DFT results

At the DFT-r2SCAN level, zirconium-doped InAs (F-43m) with a dopant concentration of 5.6×10²⁰ atoms/cm³ (3.12% of the indium replaced) (periodic array of neutral dopants, at the undoped r2SCAN+rVV10 lattice, site symmetry 222) (remark: not checked against measurements; another form is close in energy, and other methods may prefer it) shows a mean nearest-neighbor distance of Zr of 2.629 Å, a displacement of Zr from the lattice site of 0.00 Å, a magnetic moment per dopant of 0.93 μB and a mean nearest-neighbor distance of the replaced atom in the undoped host of 2.634 Å.